DFT results

r²SCAN gives chalcopyrite-type SnZnP2 a calculated density of 4.52 g/cm^3, a decomposition energy (negative if stable) of -26 meV per atom and a cohesive energy (E_coh) of 3.15 eV per atom. In experiments on SnZnP2 (I-42d), the density is 4.527 g/cm³ (chalcopyrite, X-ray).
r2SCAN+rVV10 predicts that Bi5Se8 [F-43m] has an average volume per atom of 33.0 Å^3/atom.
HSE gives LiSbO3 [Pnna, No. 52] an ion-clamped dielectric constant of 3.40, a lowest zone-centre optical mode frequency of 79 cm⁻¹ and a max. Gamma-point phonon frequency (incl. LO/TO splitting) of 812 cm⁻¹.
r²SCAN predicts that Al4SiO8 [C2/m, No. 12] has a calculated smallest direct band-gap energy Eg,dir of 5.58 eV. Experimentally, Al4SiO8 (mullite, Pbam) has a band gap of 7.7 eV (single crystal, 2:1-mullite).